1. monoclinic HfO2(001) between TaN(001) electrodes, Ta atom (bonded to 1 C at 1.95 Å and 4 N at 2.05 to 2.70 Å; bonded to the added C; 0.3 Å outside the electrode's outer plane) at C on O's site (2.2 Å into the monoclinic HfO2(001) from the electrode's outer plane) in a stack: LAK ΔSCF on r2SCAN geometries (remark: atoms' shifts narrowly missed their lab check; one small model of the interface; the stack has a lower, rebuilt form) Ta 4f binding energy relative to gas-phase TaF<sub>5</sub> (solid referenced to the Fermi level, gas to the vacuum level) -11.91 eV, Ta 4f binding energy shift with respect to the average peak position within the electrode without the defect -0.04 eV
2. (001)-oriented monoclinic HfO<sub>2</sub> between (001)-oriented TaC electrodes, Ta atom (bonded to 5 C at 2.15 to 2.29 Å; 2.4 Å from the defect's centre; 4.4 Å into the electrode from the electrode's outer plane) at a C vacancy (4.4 Å into the electrode from the electrode's outer plane) in a stack: PBEsol ΔSCF on r2SCAN geometries (remark: atoms' shifts narrowly missed their lab check; one small model of the interface; the stack has a lower, rebuilt form) Ta 4f binding energy relative to gas-phase TaF<sub>5</sub> (solid referenced to the Fermi level, gas to the vacuum level) -11.84 eV, Ta 4f binding energy shift with respect to the average peak position within the electrode without the defect -0.24 eV, tantalum 4f chemical shift excluding final-state screening, referred to the average photoemission line inside the electrode when the defect is not present -0.19 eV, final-state (FS) part of the tantalum 4f photoemission shift from the average line inside the electrode before the defect is introduced -0.05 eV